DFT results

r2SCAN+U gives iron(II) diphosphate [C2/m] a T_CW of -8.9 K.